DFT results

crystal	space group	case	method	remark	result
SrMgO2	P4/nmm	on the lattice of BaMgO2	HSE06	-	nearest-neighbor distance averaged over all atoms 2.171 Å; avg. NN distance at the Sr site (14 neighbors) 3.105 Å
orthorhombic Mg2SrO3	Immm	at the lattice parameters of BaMg2O3	PBEsol	-	nearest-neighbor distance averaged over all atoms 2.165 Å; avg. NN distance at the Sr site (8 neighbors) 2.785 Å
triclinic AlTeSe	P1	at the lattice parameters of ScTeSe	PBEsol	-	nearest-neighbor distance averaged over all atoms 2.509 Å; avg. NN distance at the Al site (8 neighbors) 2.866 Å
cubic GaRu2Cr	Fm-3m	-	r²SCAN	doubtful	nearest-neighbor distance averaged over all atoms 2.581 Å; cell length a 5.960 Å; avg. NN distance at the Ru site (8 neighbors) 2.581 Å
rhombohedral Cu3Se2	R32	at the lattice parameters of Pd3Se2	r²SCAN	-	nearest-neighbor distance averaged over all atoms 2.533 Å; avg. NN distance at the Cu site (8 neighbors) 2.676 Å
orthorhombic Cu2O3	Fdd2	at the lattice parameters of Ag2O3	r²SCAN	-	nearest-neighbor distance averaged over all atoms 1.858 Å; avg. NN distance at the Cu site (4 neighbors) 1.932 Å
rhombohedral FeTlB2O6	R-3	at the lattice parameters of InFeB2O6	HSE06	-	nearest-neighbor distance averaged over all atoms 1.513 Å; avg. NN distance at the Tl site (6 neighbors) 2.226 Å
Na2CdSnSe4	I-4	on the lattice of Na2CdSnS4	r²SCAN	-	nearest-neighbor distance averaged over all atoms 2.554 Å; avg. NN distance at the Se site (4 neighbors) 2.620 Å
tetragonal SnSr4Te5	I4/mmm	+1.5% [001] uniaxial strain, lateral dimensions fixed	r²SCAN	-	nearest-neighbor distance averaged over all atoms 3.316 Å; shortest center-to-vertex distance in the Sn coordination polyhedron 3.304 Å; first-shell Sn bond distance (max.) 3.321 Å
SrBeSbH	P3m1	on the lattice of CaBeSbH	r²SCAN	-	nearest-neighbor distance averaged over all atoms 1.940 Å; avg. NN distance at the Sr site (3 neighbors) 2.424 Å
orthorhombic RhLi3O4	Cmmm	+2% equibiaxial strain in (010), other strain components zero	HSE06	-	nearest-neighbor distance averaged over all atoms 1.954 Å; shortest center-to-vertex distance in the Li coordination polyhedron 1.991 Å; first-shell Li bond distance (max.) 2.268 Å
tetragonal AgF	I4/mmm	at the lattice parameters of HgF	r2SCAN+rVV10	-	nearest-neighbor distance averaged over all atoms 2.420 Å; average first-shell bond length around the Ag site 2.420 Å
monoclinic MoZr5	C2/m	+2.4% equibiaxial strain in (001), other strain components zero	r²SCAN	-	nearest-neighbor distance averaged over all atoms 2.918 Å; shortest center-to-vertex distance in the Zr coordination polyhedron 2.836 Å; first-shell Zr bond distance (max.) 3.692 Å
tetragonal ZnAgAu2Y2Mg2	P-4m2	at the lattice parameters of Mg2Sc2Au2AgZn	r²SCAN	-	nearest-neighbor distance averaged over all atoms 2.861 Å; avg. NN distance at the Y site (8 neighbors) 2.870 Å
monoclinic MgCaSrS3	C2/c	at the lattice parameters of SrCaMgSe3	HSE06	-	nearest-neighbor distance averaged over all atoms 2.781 Å; avg. NN distance at the S site (6 neighbors) 2.961 Å
rhombohedral MgGeN2	R3m	+3% equibiaxial strain in (10-10), other strain components zero	r²SCAN	-	nearest-neighbor distance averaged over all atoms 1.891 Å; shortest center-to-vertex distance in the Ge coordination polyhedron 1.775 Å; first-shell Ge bond distance (max.) 1.775 Å